Computed values

| Formula | Case | Theory | Remark | Result |
|---|---|---|---|---|
| α-cristobalite SiO2(101) with 4.9 single silanols per nm² | band of the symmetric C-H stretch of CH3 bonded to C (2 modes per cell) at the reacting site after the step O-H* + Hf(MeCp)2Me(OMe) → O-Hf(MeCp)2(OMe)* + CH4, 1.6 nm² cell | rev-vdW-DF2 | not checked against measurements; the product may have lower forms | integrated IR absorption intensity per cell, polarised along the surface normal 3.1 km/mol |
| bare Si(100), with buckled dimers (p(2×2)) | band of the skeletal bend at N bonded to two C and Hf (mixed with the motion of the slab's own bonds; skeletal bend at Hf bonded to three N and two Si; 2 modes per cell) at the reacting site after the step Hf(NEtMe)4 → Hf(NEtMe)3* + NEtMe*, 1.2 nm² cell | PBEsol | not checked against measurements; the product may have lower forms | integrated IR absorption intensity per cell, polarised along the surface normal 3.1 km/mol |
| hydroxyl-covered (0001) face of alpha-Al₂O₃ with 15.3 bridged OH groups/nm² | band of the O-H stretch of OH bonded to two Al (the higher in wavenumber of 2 such; 3 modes per cell) at the reacting site before the step O-H* + SiMe3(NMe2) → O-SiMe3* + HNMe2, 1.4 nm² cell | r²SCAN+rVV10 | not checked against measurements | integrated IR absorption intensity per cell, polarised along the surface normal 36 km/mol |
| β-Si₃N₄(0001) with no adsorbed species | band of the rock of CH3 bonded to N (the 2nd highest in wavenumber of 3 such; 6 modes per cell) at the reacting site after the step Hf(NEtMe)4 → Hf(NEtMe)3* + NEtMe*, 1.5 nm² cell | PBEsol | not checked against measurements; the product may have lower forms; rough, from few k-points | in-plane IR intensity per cell (x + y) 180 km/mol |
| AlN(10-10), with one NH2 on each top Al and one H on each top N | band of the wag of NH2 bonded to Al (mixed with the torsion of NH2 bonded to Al; 5 modes per cell) at the reacting site before the step N-H* + MoO2Cl2 → N-MoO2Cl* + HCl, 0.9 nm² cell | rev-vdW-DF2 | not checked against measurements; less sure, as it couples to atoms that were held | integrated IR absorption intensity per cell, polarised along the surface normal 2.0 km/mol |
| bare Ru(0001) | band of the symmetric Si-C stretch of CH3 bonded to Ru and Si (mixed with the skeletal bend at Ru bonded to C, 9 Ru and Si; one mode per cell) at the reacting site before the step Cl* + SiMe3* → SiMe3Cl (earlier: SiMe3Cl dissociates at its bond to Cl), 1.0 nm² cell | r²SCAN+rVV10 | not checked against measurements | integrated IR absorption intensity per cell, polarised along the surface normal 1.6 km/mol |
| Ge(100)-(2×1), with one OH and one H on each dimer, and every OH on the same side of the row | band of the Ge-O stretch of O bonded to Ge and Mo (mixed with the skeletal bend at Mo bonded to Cl and three O; one mode per cell) at the reacting site after the step O-H* + MoO2Cl2 → O-MoO2Cl* + HCl, 1.3 nm² cell | PBEsol | not checked against measurements; the product may have lower forms; rough, from few k-points | in-plane IR intensity per cell (x + y) 6.2 km/mol |
| hydroxylated monoclinic ZrO₂(1̄11) slab carrying 4.5 bridging OH groups per square nanometer | band of the O-H stretch of OH bonded to two Zr (the lower in wavenumber of 2 such; one mode per cell) at the reacting site after the step O-H* + MoO2Cl2 → O-MoO2Cl* + HCl, 1.3 nm² cell | rev-vdW-DF2 | not checked against measurements; the product may have lower forms | integrated IR absorption intensity per cell, polarised along the surface normal 10 km/mol |